Simulation summary

PET-OMat-S (machine-learned potential) predicts that LiBiGe2O6 (P4/mmm) (at 6 GPa) (remark: without LO-TO splitting) has a highest phonon wavenumber at q = 0 (without LO–TO splitting) of 864 cm^-1.

AM05 predicts that Mn6InGaC2 (P4/mmm) has a net magnetization of 0.97 μ_B/atom.

PBE+U predicts that Cr6Na3O13 (C2/m, monoclinic) has a net magnetization of 0.59 μ_B/atom.

r²SCAN gives HfIn2MgO6 (P-3m1, trigonal) (under uniaxial strain of +1.5% in the [11-20] direction) a V/N of 12.7 Å³ per atom.

GGA-PBEsol gives RuBi2PbO6 (Pmm2, orthorhombic) (P = 8 GPa) a near-Fermi-level density of states (DOS, window half-width ≈ 0.2 eV) of 0.311 states/eV per atom.

r²SCAN predicts that AlYO3 (R32, rhombohedral) (remark: doubtful) has a harmonic average of the effective mass of holes over crystal directions of 1.702 m₀.

GGA-PBE gives SnTi2Ca3O9 (Cm, monoclinic) (remark: doubtful) an electron effective mass of 1.91 m₀.

PBE+U predicts that VAg2F5 (C2/c, monoclinic) has a cell length a of 11.27 angstrom, a b lattice parameter of 5.719 angstrom, a c-axis length of 7.941 angstrom and a β (conventional cell) of 110.7 degrees.

Tersoff (force field) predicts that hexagonal-diamond Ge (+2.4% biaxial strain parallel to (0001)) has an E_strain of 14.26 meV/atom and a ⟨σ∥⟩ (tension positive) of 4.032 GPa.

GGA-PBEsol gives InGd2 (P63/mmc, hexagonal) a calculated electronic band gap of 0.00 eV.

PET-MAD-S 1.6 (machine-learned potential) gives wurtzite SiGe (P63mc) (+2% uniaxial strain along [1-100], other dimensions held) a lowest ω_opt(Γ) (< 0 if imaginary) of 81.61 cm^-1.

r²SCAN gives SnCSi2O8 (Cmmm, orthorhombic) a lowest ω_opt(Γ) (< 0 if imaginary) of -544.9 cm^-1.

EAM (force field) gives Al8Cu3Pt (C222, orthorhombic) (-1.5% biaxial strain parallel to (001)) a V/N of 15.9 Å³ per atom.

LDA gives Cs3ZnBr5 (I4/mcm) an enthalpy of formation of -1.87 eV/atom.

GGA-PBE predicts that GeS (R3m) has an elastic constant C33 of 36.80 GPa, an elastic constant C44 of 36.29 GPa, a polycrystalline Poisson's ratio ν (Hill average) of 0.213, a longitudinal wave speed cL in a polycrystal of 4.299 km/s, a vt (polycrystal) of 2.595 km/s and a Debye temperature from elastic constants of 309.4 K.

HSE06@PBE gives Ga2SiO5 (Pnnm) (+0.5% biaxial strain in the (010) plane) a calculated Eg (direct) of 4.907 eV.

MACE-MPA-0 (machine-learned potential) predicts that MgGaAlO4 (R3m, rhombohedral) has a V/N of 10.6 Å³ per atom.

SevenNet-l3i5 (machine-learned potential) predicts that Ti6GaSn (P-6m2) has a G_VRH of 20.37 GPa, a Young's modulus E in the Hill approximation of 57.82 GPa, an elastic constant C11 of 135.7 GPa, an elastic constant C12 of 109.6 GPa, an elastic constant C13 of 105.9 GPa and an elastic constant C33 of 166.2 GPa.

SCAN gives O3-CoNaO2 (R-3m, rhombohedral) (P = 5 GPa) a V/N of 9.0 Å³ per atom.

PET-MAD-S 1.6 (machine-learned potential) gives InCuO2 (P63/mmc, hexagonal) (constrained to the CuScO2 lattice) an elastic constant C44 of 3.60 GPa and a polycrystalline Poisson's ratio ν (Hill average) of 0.437.

optB88-vdW predicts that 3R-WS2 (R3m, rhombohedral) (under uniaxial strain of +0.8% in the [11-20] direction) has an E_strain of 0.796 meV/atom and a uniaxial tensile stress (negative in compression) of 1.715 GPa.

GFN1-xTB (tight binding) gives cubic Ti2C (-2% biaxial strain parallel to (001)) an E_strain of 9.878 meV/atom and a ⟨σ∥⟩ (tension positive) of -6.660 GPa.

GGA-PBE predicts that La4N3F3 (P2/m, monoclinic) (-1.5% biaxial strain parallel to (001)) has a longest La–X distance (X = first-shell neighbor) of 2.865 angstrom and an ε⊥ (normal to the (001) plane) of 1.960 %.

GGA-PBEsol gives Nb2Hf3Ti2C7 (Imm2, orthorhombic) (P = 10 GPa) a longest Ti–X distance (X = first-shell neighbor) of 2.217 angstrom and a volumetric change of -3.334 %.